Calculated properties

When CaAlO(BO3) [Ccc2] is calculated with DFT (r2SCAN), the E_f is -3.14 eV atom⁻¹. We ran DFT (r2SCAN) on O₁₆SbScSn₇Ti₃ [P1, no. 1] and found that its E_f is -2.22 eV atom⁻¹. When Pt₇Te₁₃ [P3, no. 143] is calculated with r²SCAN+rVV10, the E_f is -0.35 eV atom⁻¹. We ran PBE0 on O₄₈Si₂₃Tc [C2, no. 5] and found that its E_f is -2.83 eV atom⁻¹. When O₆TeZr₂ [P2₁/c, no. 14] is calculated with DFT (r2SCAN), the E_f is -2.80 eV atom⁻¹. When PdCrO2 [R-3m] is calculated with DFT (r2SCAN), the E_f is -1.69 eV atom⁻¹. When Hf₂₇Li₉N₃₂ [R-3m, no. 166] is calculated with DFT (r2SCAN), the E_f is -1.74 eV atom⁻¹. When As₃BiO₆ [P-3, no. 147] is calculated with r²SCAN+rVV10, the E_f is -1.29 eV atom⁻¹. We ran DFT-PBEsol on AcAtCr₁₅O₆₄Sr₁₅ [P1, no. 1] and found that its E_f is -2.39 eV atom⁻¹. We ran DFT (r2SCAN) on FeSb₃ (iron triantimonide) [Im-3, no. 204] and found that its E_f is 0.05 eV atom⁻¹. We ran DFT (r2SCAN) on Ca₆O₂PbSi [Fm-3m, no. 225] and found that its E_f is -1.70 eV atom⁻¹. We ran DFT (r2SCAN) on LaO₄Pa [I4₁/amd, no. 141] and found that its E_f is -3.95 eV atom⁻¹.